Crystal & Symmetry & Functional & Formation enthalpy [eV atom⁻¹] \\
\hline
Ba2Zn5In3 & P-4m2 & r2SCAN & -0.3 \\
Pd$_{3}$PtSi$_{2}$ & #26 & r2SCAN & -0.7 \\
Tl$_{2}$GaPaF$_{8}$ & #119 & r2SCAN & -3.0 \\
VRh$_{2}$Cu & #123 & r2SCAN & -0.3 \\
Mg$_{4}$Zn$_{3}$Sb$_{2}$O$_{12}$ & #15 & r2SCAN & -2.2 \\
RbSnS$_{4}$ & #14 & r2SCAN+rVV10 & -0.7 \\
Ga$_{4}$Cr$_{2}$O$_{9}$ & #165 & r2SCAN+U & -2.2 \\
C$_{13}$H$_{14}$N$_{4}$O$_{5}$ & #2 & r2SCAN+rVV10 & -0.2 \\
CsBaPuBr6 & P-31c & r2SCAN+U & -2.2 \\
Ni2GaGeO6 & R3 & r2SCAN+U & -1.6 \\
YbRh$_{6}$P$_{4}$ & #174 & r2SCAN & -1.0 \\
Nb$_{8}$Ga & #69 & r2SCAN & -0.1 \\
Ca$_{3}$Y$_{2}$UAs$_{6}$ & #12 & r2SCAN+rVV10 & -1.5 \\
AgInHfTe$_{3}$ & #11 & r2SCAN+rVV10 & -0.6 \\
Ba$_{3}$Ag$_{2}$In$_{9}$ & #71 & r2SCAN & -0.5 \\
LaGdCu$_{2}$O$_{4}$ & #164 & r2SCAN & -2.5 \\